We ran r²SCAN with a full core hole on an O atom (neighbours Ga at 1.89 Å (which has 4 O), Zn at 1.92 Å (3 O), Zn at 2.15 Å (4 O), Zn at 2.25 Å (5 O)) in amorphous oxide of Ga and Zn in the atomic ratio 1:5 (sample 3, generated by quenching, no defect introduced, smeared by 1 eV, energy axis anchored to the peak position measured for ZnO) (remark: not checked against measurements; a learned potential made the glass) and found that its peak photoabsorption cross section in the single-peaked O K-edge spectrum is 1.19 Mb. We ran harmonic transition-state theory on RPBE//rev-vdW-DF2 on the elementary step Co(CH2CHCH2)(CO)3* → Co(CH2CHCH)(CO)3* + H* on the H-precovered (8.1 per nm²) Si-terminated CoSi2(111) surface (lateral cell area: 1.49 nm²) (remark: the layer has a lower arrangement that the search missed; the barrier may be far too high, as the path may not begin at the reactant's lowest pose; any barrier to entering the layer is left out; may be too fast, as any rise to the separated fragments isn't counted) and found that its log10 of the probability of reaction per impinging gas molecule at 300 °C, provided the layer does not block it is -15.4. We ran rev-vdW-DF2 on SiHI2 on δ-Ni2Si(100) in the b < a < c setting, Ni-terminated, precovered with I (5.7 nm⁻²) (lateral cell area: 1.05 nm²) (remark: this method missed its lab check on clean surfaces) and found that its E_f [HI(g)/SiH4(g)/H2(g) reference] is -2.61 eV. We ran DD-PBE0 on HSE06 geometries on Cl on O's site in cubic Y2O3 (Ia-3) (charge -1, spin 1, about C1 symmetry, nucleus: Y with 5 O at 2.17 to 2.38 Å and 1 Cl at 2.64 Å, 3.96 Å from the atom with the most spin) and found that its Voronoi spin population of the atom is 0.246 electrons. When the reaction As-Se + H2 → As-H + H-Se of one molecule with one As-Se bond in As2Se3 in non-crystalline form (attack at the As of one AsSe3 unit, 2.42 Å bond taken as typical, leaving Se shared by 2 As with a bridging angle of 91°) is calculated with r²SCAN on r²SCAN+rVV10 geometries (remark: not checked against measurements; a learned potential made the glass), the relative energy ΔE of the reactant complex (free gas + empty glass = 0) is 0.16 eV. We ran ωB97X-D3(BJ) on the saddle point for the gas-phase SiI(CH3)3 + HI → SiI2(CH3)2 + CH4 protonolysis reaction (on the singlet potential energy surface) and found that its unsigned imaginary frequency ν_i is 237 1/cm, its Si–H distance for the extra bond between the two reactants is 1.82 Å, its order of the additional silicon-hydrogen bond between the two reacting species from Mayer analysis is 0.19 and its Hirshfeld fragment charge (first reactant) is 0.31 e. When a surface O atom (bonded to 2 Zr, and to C of the adsorbate; level with the adsorbate-free surface's top heavy atom) beside intact adsorbed EtCOOH on clean monoclinic ZrO2(-111) surface (surface coverage 0.75 nm⁻²) is calculated with HSE06 ΔSCF on r²SCAN+rVV10 geometries (remark: its lab check passed, but had no case like this; at best metastable, as a reacted form is lower; a bond of the surface opens), the BE(O 1s) relative to E_vac of the surface prior to adsorption (single-line experimental calibration) is 536.54 eV and the ΔBE(O 1s) vs. the substrate peak is 1.36 eV. When the removal of one surface atom as TiF4(g) on SrO-terminated tetragonal SrTiO3 (001), originally clean, after adsorbing 9.9 HF per square nanometre (A = 1.21 nm² per surface cell) is calculated with rev-vdW-DF2//r²SCAN+rVV10 (remark: not checked against measurements; a rebuilt layer, which a real surface needn't reach; an upper bound), the minimum removal energy over the sites sampled, any ligands coming from the surface is 5.17 eV. We ran DD-PBE0 on HSE06 geometries on vanadium incorporated on the Hf sublattice in hafnon (hafnium orthosilicate) (charge 0, spin 1/2, about D2d symmetry, nucleus: O with 1 Si at 1.62 Å and 2 Hf at 2.12 to 2.26 Å, 4.04 Å from the atom with the most spin, mean of 8 alike) (remark: the sign means little, as η is near 1) and found that its ¹⁷O quadrupole coupling constant is -2.84 MHz. When the (Si_Hf + N_O) complex in HZO (Pc, #7) (polar orthorhombic phase, Hf and Zr in alternate (001) planes, charge +2, spin 1/2, on the O site with 2 Hf and 2 Zr at a mean 2.19 Å, about C1 symmetry, nucleus: Zr with 6 O at 2.00 to 2.17 Å and 1 N at 2.39 Å, 2.39 Å from the atom with the most spin) is calculated with DFT-HSE06 (remark: the isotropic part lacks core polarization), the b(⁹¹Zr) (axial hf coupling, A∥ = a + 2b) is 0.31 MHz. When the (Ga_Al + Cl_O) complex in sapphire (aluminium oxide) (charge +2, spin 1/2, about C1 symmetry, nucleus: O with 3 Al at 1.86 to 2.01 Å, with the most spin) is calculated with DFT-HSE06, the smallest-magnitude principal value of the ¹⁷O hyperfine tensor is 44.6 MHz, the ¹⁷O principal hyperfine coupling constant (middle by magnitude) is 45.0 MHz, the largest-magnitude principal value of the ¹⁷O hyperfine tensor is -245 MHz and the core-polarization contribution to the ¹⁷O isotropic hyperfine coupling constant is 81.6 MHz. We ran DFT-HSE06 on Sc on Hf's site next to a vacancy of O in monoclinic HfO2 (P21/c) (charge 0, spin 1/2, on the O site with 3 Hf at a mean 2.08 Å, about C1 symmetry, nucleus: O with 3 Hf at 2.05 to 2.11 Å, 2.11 Å from the atom with the most spin) (remark: the sign means little, as η is near 1) and found that its ¹⁷O quadrupole coupling constant is -1.36 MHz and its η_Q is 0.97. When a bilayer of ZrSSe (S-Zr-Se from the bottom) on ZrSSe (Se-Zr-S from the bottom) in AcB CbA stacking (sites labeled bottom to top, uppercase for anions and lowercase for cations) is calculated with r²SCAN+rVV10 (remark: not checked against measurements), the interlayer gap Δz between the interfacial atomic planes is 3.129 Å, the in-plane rigid-layer mode frequency is 11.5 1/cm and the interlayer breathing mode of rigid layers is 32.9 1/cm. We ran DD-PBE0 on interstitial O in amorphous In-Ga-Zn oxide (In:Ga:Zn = 3:2:1) (at a site where it rests at charge 0 as a peroxide ion, with O bonded to Ga at 1.88 Å, In at 2.26 Å, and O bonded to In at 2.10 Å, In at 2.24 Å) (remark: a learned potential made the glass; not checked against measurements, and a related check on crystals missed; a single hole may be bound too weakly; one site in one model) and found that its charge-state transition level (0/1-) under the CBM is 0.51 eV, its charge-state transition level (1-/2-) under the CBM is 1.95 eV, its charge-state transition level (0/1-) referenced to the VBM is 2.77 eV and its charge-state transition level (1-/2-) referenced to the VBM is 1.33 eV. When the band of the torsion of OH bonded to Ga (mixed with the Ga-O stretch of OH2 bonded to Ga; the 3rd highest in wavenumber of 4 such; one mode per cell) on GaN(0001) with 0.75 ML OH and 0.25 ML H2O on the top-layer Ga atoms (A_cell = 1.0 nm²) is calculated with r²SCAN+rVV10 (remark: not checked against measurements; the slab has an unscreened polarization field), the infrared band strength per cell for out-of-plane polarisation is 0.1 km/mol. We ran r²SCAN with half a core hole on an O atom (neighbours Ga at 1.83 Å (which has 4 O), Ga at 1.83 Å (4 O), Zn at 1.95 Å (4 O)) in amorphous oxide of Ga and Zn in the atomic ratio 1:1 (sample 5, generated by quenching, no defect introduced, smeared by 1 eV, energy axis anchored to the peak position measured for ZnO) (remark: not checked against measurements; a learned potential made the glass) and found that its O K-edge XANES peak height (absolute cross section, peak 1 of 2) is 1.68 Mb and its maximum cross-section σ_max of O K-edge absorption peak 2 of 2 is 0.46 Mb.